DFT results

Within HSE06, RhCo3 (space group P-6m2) is found to have a theoretical band gap of 0.00 eV.
Within r2SCAN+D3(BJ), AgS₂O₅ (space group C2/c, monoclinic) is found to have a theoretical band gap of 0.00 eV.